Simulation summary

atomic Rh adsorbed on Si-terminated MnP-type RhSi(011) (axes b < a < c) precovered with 7.6 Cl per nm², 1.58 nm² cell by r2SCAN+rVV10//rev-vdW-DF2 (remark: the same calculation in rev-vdW-DF2 missed its lab check on clean surfaces; the surface itself rearranges) => formation energy (against Rh(s)) 0.22 eV, change in adsorption energy from the clean surface (positive if weaker) -0.54 eV
Cl interstitial in amorphous Ga-Zn-O (Ga:Zn = 1:1), at a site where it rests at charge -1 as a chloride ion, with Cl bonded to Zn at 2.27 Å, Zn at 2.59 Å, Zn at 2.73 Å, Fermi level at the conduction band minimum, against ½Cl2 by HISS (remark: a learned potential made the glass; not checked against measurements; one site in one model; includes a lasting rearrangement of the glass) => formation energy (charge -1) -2.82 eV
adsorbed cyclo-CCH2CH2CHCCHCH2CH on the (111) surface of platinum by RPBE//rev-vdW-DF2 (remark: the same calculation in rev-vdW-DF2 missed its lab check) => formation energy (against CH4(g) and H2(g)) 9.99 eV
a Si vacancy near the interface of SiO2 on Si(001) (model 3), 0.5 Å into the Si from interface 1, at a site bonded to 4 Si, Fermi level at the VBM of Si, against Si by HISS (remark: one site in one model; includes a wider rearrangement of the stack; its rebonding leaves an atom further out short of a bond; not checked against measurements) => formation energy (charge -2) 5.18 eV
Mo(cyclo[C(CH2)CHCHCHCHCH])(PhMe) adsorbed on Mo(110) precovered with 9.1 O per nm², 1.75 nm² cell by optB88-vdW//rev-vdW-DF2 (remark: the same calculation in rev-vdW-DF2 missed its lab check on clean surfaces) => formation energy (against Mo(s), CH4(g) and H2(g)) 12.53 eV
interstitial H near the interfaces of the Hf0.5Zr0.5O2/SiO2/Si(001) structure, 2.1 Å into the amorphous SiO2 from interface 2, the first interface of SiO2 with Hf0.5Zr0.5O2, bonded to 1 O at charge +1, bonded to 1 Hf at charge -1, Fermi level at the VBM of Si, against H2 molecules by hybrid DFT (HSE06) (remark: one site in one model; not converged with the cell's size; not checked against measurements) => formation energy (charge +1) 0.10 eV
CH2CCHC adsorbed on RuAl(110) exposing both Al and Ru atoms by r2SCAN+rVV10//rev-vdW-DF2 (remark: the same calculation in rev-vdW-DF2 missed its lab check; the slab's lower magnetic state isn't used) => formation energy (against CH4(g) and H2(g)) 4.66 eV
H interstitial (H_i) near the interface, o-HfO2(100) on a-SiO2, 1.9 Å into the amorphous SiO2 from interface 1, bonded to 1 O at charge +1, bonded to 1 Si at charge -1, Fermi level at the VBM of orthorhombic HfO2, against H2 molecules by DFT (r2SCAN) (remark: one site in one model; its depth differs with its charge; not checked against measurements) => formation energy (charge -1) 3.40 eV
CN/SiCl-covered δ-Ni2Si(100) (b < a < c, Ni-terminated, 8.6 SiCl/nm²), 1.05 nm² cell by optB88-vdW//rev-vdW-DF2 (remark: the same calculation in rev-vdW-DF2 missed its lab check on clean surfaces; the layer has a lower arrangement that the search missed) => formation energy (against CH4(g), NH3(g) and H2(g)) 3.45 eV, change in adsorption energy from the clean surface (positive if weaker) 1.56 eV
interstitial Si near the interface of HfO2/SiO2 on Si(001), 1.7 Å into the amorphous SiO2 from interface 2, the first interface of SiO2 with HfO2, bonded to 2 O at charge +2, bonded to 3 O + 1 Si at charge 0, Fermi level at the VBM of Si, against Si by DFT (r2SCAN) (remark: one site in one model; includes a wider rearrangement of the stack; the defect moves or rebonds away from this site; not checked against measurements) => formation energy (charge 0) 2.71 eV
SiH2Cl adsorbed at Co/Si-terminated CoSi(100) with 3.2 nm⁻² of pre-adsorbed Me-amd, 1.56 nm² cell, Me-amd: N,N'-dimethylacetamidinate by optB88-vdW//rev-vdW-DF2 (remark: the same calculation in rev-vdW-DF2 missed its lab check on clean surfaces; the layer has a lower arrangement that the search missed) => formation energy (against SiH4(g), HCl(g) and H2(g)) -1.62 eV
O interstitial in 2:1:2 (In:Ga:Zn) amorphous In-Ga-Zn oxide, mean over sites, Fermi level at the conduction band minimum, against ½O2 by DFT (r2SCAN) (remark: a learned potential made the glass; not checked against measurements, and a related check on crystals missed) => formation energy (charge -2) -0.53 eV
interstitial oxygen near the interface between amorphous Al2O3 and monolayer MoS2, 0.4 Å into the monolayer MoS2 from interface 1, bonded to 1 S at charge 0, bonded to 2 Al + 1 H at charge -2, Fermi level at the VBM of monolayer MoS2, against O2 molecules by HISS (remark: one site in one model; includes a wider rearrangement of the stack; the defect moves or rebonds away from this site; not converged with the cell's size; not checked against measurements) => formation energy (charge 0) -0.33 eV
interstitial H atom near the interface of a HfO2 layer on Ge(001), 2.3 Å into the Ge from interface 2, the lower (001) face of Ge against HfO2, bonded to 2 Ge at charge +1, bonded to 1 Ge at charge -1, Fermi level at the VBM of Ge, against H2 molecules by hybrid DFT (HSE06) (remark: one site in one model; its depth differs with its charge; not checked against measurements) => formation energy (charge -1) 0.62 eV
interstitial boron near the interface of SiO2 on Si3N4, 1.1 Å into the amorphous Si3N4 from interface 2, bonded to 1 N + 2 O at charge +3, bonded to 1 N + 1 O + 1 Si at charge -1, Fermi level at the VBM of amorphous Si3N4, against α-rhombohedral B by DFT (r2SCAN) (remark: one site in one model; not checked against measurements) => formation energy (charge +1) 0.88 eV
interstitial H atom near the interface of a SiO2 layer on Ge(001), 1.0 Å into the amorphous SiO2 from interface 2, bonded to 1 O at charge +1, bonded to 1 O at charge -1, Fermi level at the VBM of Ge, against H2 molecules by HISS (remark: one site in one model; not checked against measurements) => formation energy (charge +1) 0.08 eV
N_O defect near the interface between amorphous Al2O3 and the amorphous InGa3Zn2O8 beneath it, 2.5 Å into the amorphous InGa3Zn2O8 from interface 1, at a site bonded to 2 Ga + 2 Zn, Fermi level at the VBM of amorphous InGa3Zn2O8, against N2 molecules and O2 molecules by DFT (r2SCAN) (remark: one site in one model; includes a wider rearrangement of the stack; not checked against measurements) => formation energy (charge +1) 3.73 eV
SiHI2 adsorbed on Ru/Si-terminated CsCl-type RuSi(110) precovered with 3.1 PF3 per nm², 0.97 nm² cell by r2SCAN+rVV10//rev-vdW-DF2 (remark: the same calculation in rev-vdW-DF2 missed its lab check on clean surfaces) => formation energy (against HI(g), SiH4(g) and H2(g)) -3.03 eV, change in adsorption energy from the clean surface (positive if weaker) 0.61 eV
NH2 on the (111) surface of iridium precovered with 6.8 CN species per nm², 1.03 nm² cell by RPBE//rev-vdW-DF2 (remark: the same calculation in rev-vdW-DF2 missed its lab check on clean surfaces; the search may have missed a lower arrangement of the layer) => formation energy (against NH3(g) and H2(g)) 0.18 eV, change in adsorption energy from the clean surface (positive if weaker) 0.10 eV
Hf(NH3)Br adsorbed on HfN(100) exposing both Hf and N atoms by rev-vdW-DF2 (remark: this method missed its lab check) => formation energy (against Hf(s), HBr(g), NH3(g) and H2(g)) -1.99 eV
CHCHCCHCH_ads on rhodium (100) by r2SCAN+rVV10//rev-vdW-DF2 (remark: the same calculation in rev-vdW-DF2 missed its lab check) => formation energy (against CH4(g) and H2(g)) 4.15 eV
O interstitial in 5:1:6 (In:Ga:Zn) amorphous In-Ga-Zn oxide, at a site where it rests at charge 0 as a peroxide ion, with O bonded to Ga at 1.88 Å, In at 2.37 Å, and O bonded to Zn at 2.01 Å, Zn at 2.12 Å, In at 2.36 Å, Fermi level at the conduction band minimum, against ½O2 by DFT (r2SCAN) (remark: a learned potential made the glass; not checked against measurements, and a related check on crystals missed; a single hole may be bound too weakly; one site in one model; includes a lasting rearrangement of the glass) => formation energy (charge -1) 0.07 eV
V_O near the a-La2O3/a-HfO2 interface, 3.2 Å into the amorphous HfO2 from interface 1, at a site bonded to 4 Hf, Fermi level at the VBM of amorphous La2O3, against O2 molecules by hybrid DFT (HSE06) (remark: one site in one model; the defect moves or rebonds away from this site; not converged with the cell's size; a lower structure may be missing; not checked against measurements) => formation energy (charge +2) -1.83 eV
near-interfacial O_i defect in an a-HfO2/a-InGaZn4O7 stack, 1.0 Å into the amorphous InGaZn4O7 from interface 2, bonded to 2 O at charge +2, bonded to 2 Hf + 1 Zn at charge -2, Fermi level at the VBM of amorphous InGaZn4O7, against O2 molecules by HISS (remark: one site in one model; the defect moves or rebonds away from this site; not checked against measurements) => formation energy (charge 0) 0.63 eV
CH3N(CH2)CH3 adsorbed on Al/Cu-terminated η2-CuAl(001) (axes b < c < a) by RPBE//rev-vdW-DF2 (remark: the same calculation in rev-vdW-DF2 missed its lab check) => formation energy (against CH4(g), NH3(g) and H2(g)) 2.98 eV
adsorbed CoCl on CoAl(110) (mixed Al/Co termination, 17.6 Co/nm² preadsorbed), 0.91 nm² cell by rev-vdW-DF2 (remark: this method missed its lab check on clean surfaces; an adsorbed state may be short-lived) => formation energy (against Co(s), HCl(g) and H2(g)) -0.86 eV
CH2CCH on the Mo/Si-terminated (110) surface of tetragonal MoSi2 by r2SCAN+rVV10//rev-vdW-DF2 (remark: the same calculation in rev-vdW-DF2 missed its lab check) => formation energy (against CH4(g) and H2(g)) 3.00 eV
AlH(CH3) adsorbed on (110)-oriented, Al/Ir-terminated IrAl after prior adsorption of 7.8 Cl atoms per nm², 1.02 nm² cell by r2SCAN+rVV10//rev-vdW-DF2 (remark: the same calculation in rev-vdW-DF2 missed its lab check on clean surfaces; the layer rearranges into a higher form than its reference, and a lower one may exist) => formation energy (against Al(s) and CH4(g)) -1.87 eV
Mo_Al defect near the interface between amorphous Al2O3 and the amorphous InGaZnO4 beneath it, 0.6 Å into the amorphous Al2O3 from interface 2, at a site bonded to 4 O, Fermi level at the VBM of amorphous InGaZnO4, against bcc Mo and fcc Al by DFT (r2SCAN) (remark: one site in one model; not converged with the cell's size; not checked against measurements) => formation energy (charge +1) 2.98 eV
Al(CH3CH(CH2)CH3)3I adsorbed on Al/Cu-terminated θ-CuAl2(101) by r2SCAN+rVV10//rev-vdW-DF2 (remark: the same calculation in rev-vdW-DF2 missed its lab check) => formation energy (against Al(s), CH4(g), HI(g) and H2(g)) 5.97 eV
near-interfacial O_i defect in an a-ZrO2/a-Al2O3 stack, 4.3 Å into the amorphous ZrO2 from interface 1, bonded to 1 O + 2 Zr at charge +2, bonded to 3 Zr at charge -2, Fermi level at the VBM of amorphous ZrO2, against O2 molecules by HISS (remark: one site in one model; includes a wider rearrangement of the stack; the defect moves or rebonds away from this site; its depth differs with its charge; not checked against measurements) => formation energy (charge +2) -2.62 eV
H_i near the SiO2/Si0.5Ge0.5(001) interface, Si0.5Ge0.5 coherently strained to Si, 0.4 Å into the amorphous SiO2 from interface 2, bonded to 1 Si at charge +1, bonded to 1 Si at charge -1, Fermi level at the VBM of Si0.5Ge0.5, against H2 molecules by DFT (r2SCAN) (remark: one site in one model; its rebonding leaves an atom further out short of a bond; not checked against measurements) => formation energy (charge 0) 1.19 eV